We ran r2SCAN ΔSCF on r2SCAN+rVV10 geometries on a Si atom (bonded to O and 3 C) of intact adsorbed SiMe3(OMe) on OH-terminated amorphous Al₂O₃ (7.2 OH nm⁻²) (0.90 nm⁻² coverage) (remark: not checked against measurements; one small patch, and a learned potential made the glass; the surface is metastable, as it has a lower form) and found that its core-level Si 2p3/2 binding-energy shift (relative to Si bonded to O and 3 C in gaseous SiMe3(OMe)) is 0.49 eV, its initial-state part of the Si 2p3/2 shift (relative to Si bonded to O and 3 C in gaseous SiMe3(OMe)) is 1.26 eV and its final-state (screening) part of the Si 2p3/2 shift (relative to Si bonded to O and 3 C in gaseous SiMe3(OMe)) is -0.77 eV.
When a Si atom (in C3H9Si; bonded to 3 C, and to O of the surface) of reacted SiHMe3 (split into C3H9Si (on O) and H (on O)) on O-covered Ir(111) (0.25 ML, fcc sites, 2×2) (0.98 nm⁻² coverage) is calculated with PBEsol ΔSCF on r2SCAN+rVV10 geometries (remark: not checked against measurements; other products may be lower), the core-level Si 2p3/2 binding-energy shift (relative to Si bonded to H and 3 C in gaseous SiHMe3, after adding the adsorbate-free surface's work function) is 0.46 eV.
We ran PBEsol ΔSCF on r2SCAN+rVV10 geometries on a Si atom (in a molecule with no bond to the surface; bonded to O and 3 C) of intact adsorbed SiMe3(OMe) on OH-terminated amorphous SiO₂ (4.1 OH nm⁻²) (0.69 nm⁻² coverage) (remark: not checked against measurements; one small patch, and a learned potential made the glass; the surface is metastable, as it has a lower form) and found that its core-level Si 2p3/2 binding-energy shift (relative to Si bonded to O and 3 C in gaseous SiMe3(OMe)) is -0.25 eV.
When a Si atom (in I2Si; bonded to 2 I, and to Si of the surface) of reacted SiI4 (split into I2Si (on Si) and 2 × I (on Si)) on Si(100)-p(2×2) (clean, buckled dimers) (0.85 nm⁻² coverage) is calculated with PBEsol ΔSCF on r2SCAN+rVV10 geometries (remark: not checked against measurements; other products may be lower), the Si 2p3/2 BE shift from Si with 4 bonded I neighbors in SiI₄ vapor is -2.98 eV.